loss of H⁻ from SnHCl on gas-phase electron attachment to leave neutral SnCl
functional: PBE0-D3(BJ)//ωB97X-D3(BJ)
remark: not checked against measurements
thermochemical threshold energy at 0 K: 1.84 eV

dissociative electron ionisation of an isolated GaCl(OH) molecule into GaCl⁺, neutral OH and 2 outgoing electrons
functional: B2GP-PLYP-D3(BJ)//ωB97X-D3(BJ)
remark: not checked against measurements
thermochemical threshold energy at 0 K: 11.92 eV

electron-impact ion-pair formation from gas-phase TeO(OH) giving Te(OH)⁺ and O⁻
functional: B2GP-PLYP-D3(BJ)//ωB97X-D3(BJ)
remark: not checked against measurements
thermochemical threshold energy at 0 K: 10.95 eV

the gas-phase dissociative electron attachment e⁻ + Ru(CO)4(PF3) → Ru(CO)4 + PF3⁻
functional: B2GP-PLYP-D3(BJ)//ωB97X-D3(BJ)
remark: not checked against measurements
thermochemical threshold energy at 0 K: 1.92 eV

the gas-phase dissociative ionization e⁻ + MoCpH(CO)2 → MoCpH(CO) + CO⁺ + 2 e⁻
functional: PBE0-D3(BJ)//ωB97X-D3(BJ)
remark: not checked against measurements; a ground state's spin is unsure
thermochemical threshold energy at 0 K: 16.22 eV

gas-phase dissociative ionization e⁻ + GeH2(NHMe2) → GeH(NHMe2)⁺ + H + 2 e⁻
functional: ωB97M-V//ωB97X-D3(BJ)
remark: not checked against measurements
thermochemical threshold energy at 0 K: 9.03 eV

gas-phase dissociative electron attachment e⁻ + InEt2Cl → InEtCl + C2H5⁻
functional: r²SCAN-D4//ωB97X-D3(BJ)
remark: not checked against measurements
thermochemical threshold energy at 0 K: 2.50 eV

gas-phase dissociative ionization e⁻ + Mo(NtBu)2Cl → Mo(NtBu)Cl + NtBu⁺ (rearranged) + 2 e⁻
functional: r²SCAN-D4//ωB97X-D3(BJ)
remark: not checked against measurements
thermochemical threshold energy at 0 K: 10.31 eV

the gas-phase dissociative ionization e⁻ + RuO3F → RuO2F + O⁺ + 2 e⁻
functional: r²SCAN-D4//ωB97X-D3(BJ)
remark: not checked against measurements
thermochemical threshold energy at 0 K: 17.54 eV

the gas-phase dissociative electron attachment e⁻ + MgEt(OH) → MgEt⁻ + OH
functional: B2GP-PLYP-D3(BJ)//ωB97X-D3(BJ)
remark: not checked against measurements
thermochemical threshold energy at 0 K: 3.91 eV

gas-phase dissociative ionization e⁻ + Zn(OtBu) → Zn⁺ + OtBu + 2 e⁻
functional: CCSD(T)//ωB97X-D3(BJ)
remark: not checked against measurements
thermochemical threshold energy at 0 K: 10.87 eV

gas-phase dissociative electron attachment e⁻ + CH3C≡CH → C2H⁻ + CH3, parent molecule: propyne
functional: CCSD(T)//ωB97X-D3(BJ)
remark: not checked against measurements
thermochemical threshold energy at 0 K: 2.40 eV

gas-phase dissociative electron attachment e⁻ + Co(CO)2(NO)(NCMe) → Co(CO)2(NO)⁻ + MeCN, NCMe: acetonitrile
functional: PBE0-D3(BJ)//ωB97X-D3(BJ)
remark: not checked against measurements
thermochemical threshold energy at 0 K: -0.80 eV

gas-phase dissociative ionization e⁻ + HfCpMe → HfCp⁺ + CH3 + 2 e⁻
functional: ωB97M-V//ωB97X-D3(BJ)
remark: not checked against measurements; spin-contaminated; a ground state's spin is unsure
thermochemical threshold energy at 0 K: 9.11 eV

gas-phase ion-pair formation e⁻ + AuMe(NH3) → AuMe⁻ + NH3⁺ + e⁻
functional: ωB97M-V//ωB97X-D3(BJ)
remark: not checked against measurements
thermochemical threshold energy at 0 K: 10.82 eV

gas-phase dissociative ionization e⁻ + C6HF5 → C6HF4 (SMILES Fc1[c]cc(F)c(F)c1F) + F⁺ + 2 e⁻, parent molecule: pentafluorobenzene
functional: r²SCAN-D4//ωB97X-D3(BJ)
thermochemical threshold energy at 0 K: 22.69 eV

CoO⁺ + OH⁻ channel in the electron-impact ion-pair dissociation of gas-phase CoO(OH)
functional: CCSD(T)//ωB97X-D3(BJ)
remark: not checked against measurements; some of this molecule's thresholds have a large triples correction
thermochemical threshold energy at 0 K: 10.88 eV

gas-phase dissociative electron attachment e⁻ + Mo(NtBu)2Me2 → Mo(NtBu)Me2⁻ + NtBu
functional: PBE0-D3(BJ)//ωB97X-D3(BJ)
remark: not checked against measurements; a ground state's spin is unsure
thermochemical threshold energy at 0 K: 4.34 eV

electron-impact ion-pair formation from gas-phase FeS<sub>2</sub> giving FeS⁺ and S⁻
functional: r²SCAN-D4//ωB97X-D3(BJ)
remark: not checked against measurements; a ground state's spin is unsure
thermochemical threshold energy at 0 K: 8.93 eV

loss of Cl⁻ from InCl<sub>3</sub>(NH<sub>3</sub>) on gas-phase electron attachment to leave neutral InCl<sub>2</sub>(NH<sub>3</sub>)
functional: B2GP-PLYP-D3(BJ)//ωB97X-D3(BJ)
remark: not checked against measurements
thermochemical threshold energy at 0 K: 0.46 eV

dissociative electron attachment to gas-phase SbOF<sub>3</sub> yielding SbOF<sub>2</sub>⁻ + F
functional: CCSD(T)//ωB97X-D3(BJ)
remark: not checked against measurements
thermochemical threshold energy at 0 K: 0.04 eV

dissociative electron ionisation of an isolated GeHBr<sub>3</sub> molecule giving neutral GeHBr<sub>2</sub>, Br⁺ and 2 outgoing electrons
functional: CCSD(T)//ωB97X-D3(BJ)
remark: not checked against measurements
thermochemical threshold energy at 0 K: 14.96 eV

loss of H⁻ from GaH<sub>3</sub>(CO) on gas-phase electron attachment to leave neutral GaH<sub>2</sub>(CO)
functional: PBE0-D3(BJ)//ωB97X-D3(BJ)
remark: not checked against measurements
thermochemical threshold energy at 0 K: 2.35 eV

electron-impact ion-pair formation from gas-phase AsO<sub>2</sub>H giving AsO<sub>2</sub>⁺ and H⁻
functional: PBE0-D3(BJ)//ωB97X-D3(BJ)
remark: not checked against measurements
thermochemical threshold energy at 0 K: 12.47 eV